{"formula": "orthorhombic HfCrSi", "sg": "No. 62", "case": "(010) surface plane, 6.8 Å film", "xc": "r2SCAN+rVV10", "DOS near E_F (about ±0.2 eV) [states/eV per atom]": 0.594}
{"formula": "rhombohedral ordered MoSe1.5Te0.5", "sg": "No. 160", "xc": "r2SCAN+rVV10", "a [Å]": 3.369, "unit-cell parameter c [Å]": 40.05}
{"formula": "orthorhombic Ta4W3Ru", "sg": "No. 47", "case": "neutral vacancy on the Ta sublattice (VTa) (next to 8 W), 32-atom cell, from the pure elements", "xc": "HSE", "remark": "doubtful: it includes the strain energy of another functional's geometry", "defect formation energy [eV]": 6.07}
{"formula": "tetragonal Ba2Cu4GeSb3", "sg": "No. 115", "case": "neutral vacancy on the Cu sublattice (VCu) (site 3 of 3), 30-atom cell, from the pure elements", "xc": "HSE", "remark": "doubtful: it includes the strain energy of another functional's geometry", "defect formation energy [eV]": 0.77}
{"formula": "orthorhombic Na3POS3 (sodium trithiophosphate)", "sg": "No. 36", "case": "neutral native O interstitial (O_{i}), 32-atom cell", "xc": "GW (G0W0@r2SCAN)", "calculated largest spacing between adjacent energy levels near the Fermi level [eV]": 5.093, "calculated electronic gap between occupied and empty levels [eV]": 5.093}
{"formula": "Sr2Pd4As3", "sg": "I-4m2", "case": "(100) surface, 4.3 Å film", "xc": "HSE", "calculated energy band gap [eV]": 0.00}
{"formula": "hexagonal U2ReAl3", "sg": "No. 194", "xc": "PBEsol+SOC", "magnetization M [μB per atom]": 0.51}
{"formula": "cubic SnO2 (stannic oxide)", "sg": "No. 227", "case": "(001) surface plane, 11.2 Å film", "xc": "rigid-ion Morse (force field)", "surface energy σ [J/m^2]": 1.31}
{"formula": "Ruddlesden–Popper NaLaTiO4", "case": "(100) surface plane, 9.4 Å film", "xc": "mBEEF", "electron affinity [eV]": 2.19}
{"formula": "trigonal AgCu8In3", "sg": "No. 156", "xc": "r²SCAN", "DOS near E_F (about ±0.4 eV) [states/eV per atom]": 0.297}
{"formula": "monoclinic AgCu7", "sg": "No. 10", "case": "Au dopant on a Cu site (AuCu) (site 5 of 5), 1 in 28", "xc": "HSE", "DOS near E_F (about ±0.4 eV) [states/eV per atom]": 0.220}
{"formula": "tetragonal Sr2Pt4CuAl3", "sg": "No. 115", "case": "neutral Al on the Pt site (AlPt) (site 2 of 3), 30-atom cell", "xc": "WC", "DOS near E_F (about ±0.4 eV) [states/eV per atom]": 0.423}